Simulation summary

Crystal; System; Theory; Remark; Nb 3d core-level binding energy shift relative to substitutional Nb on the Hf site in charge state +1 [eV]
baddeleyite-type HfO2; Sn substitutional on Hf complexed with a Nb substitutional on Hf, charge +1, atom: Nb with 7 O at 1.93 to 2.27 Å, part of the defect; PBEsol ΔSCF on r2SCAN geometries; such values missed their lab check, which had only other elements; -0.10